First-principles data

With r²SCAN, we obtain for an added Ta atom in NbC (Fm-3m) (having taken the site of one Nb, which it pushed off) a partial charge on tantalum from Bader analysis of 1.97 e, an atomic magnetic moment of tantalum of 0 Bohr magnetons, a defect relaxation volume of 26.5 Å^3 and a d_min(Ta-C) of 2.17 Å.

With r2SCAN on r2SCAN+rVV10 geometries, we obtain for a surface Ta atom (bonded to 5 N, and to S of the adsorbate; 0.7 Å below the adsorbate-free surface's top heavy atom) beside intact adsorbed H2S on distorted cubic TaN(100) without adsorbates (coverage = 0.65/nm2) (remark: the thin slab distorts; the surface is metastable, as it has a lower form; at best metastable, as a reacted form is lower) a Bader charge on Ta in the ground state of 1.81 e and a net Bader charge of the core-ionized tantalum atom, core-hole charge included of 1.31 e.

Calculations on Ta interstitial migration in Mo3Si (Pm-3n, no. 223) with r²SCAN yield a net atomic charge of Ta from Bader analysis, lowest-energy state of 0.88 e, a μ(Ta) in the lowest-energy state of 0 Bohr magnetons, a defect-induced volume change upon relaxation, lowest-energy state of 28.4 Å^3, a d_min(Ta-Mo) in the lowest-energy configuration of 2.51 Å and a d_min(Ta-Si) in the lowest-energy configuration of 2.70 Å.

With r2SCAN on r2SCAN+rVV10 geometries, we obtain for a surface Ta atom (bonded to 10 Ta, and to Cl of the adsorbate; level with the adsorbate-free surface's top heavy atom; one of 4 alike) beside reacted SiH2Cl2 (split into SiH (on Ta), H (on Ta) and 2 × Cl (on Ta)) on bare Ta(110) (coverage 0.81 per nm²) (remark: other products may be lower) a Bader charge on Ta in the ground state of 0.08 e, a net Bader charge of the core-ionized tantalum atom, core-hole charge included of -0.59 e and a CLS_max − CLS_min for Ta 4f7/2 over like atoms (initial state) of 0.07 eV.